Crystal, Functional, log₁₀ of the gate current density Jg [A/cm²]
"ZrN on 1.8 nm HfO2 and 0.7 nm SiO2, cap plane with 1 Zr, oxygen plane with 3 vacant, contact plane with 4 vacant, second plane with 1 C", Tsu-Esaki tunnelling with the PBEsol/HSE06 barrier and PBEsol band mass, -3.06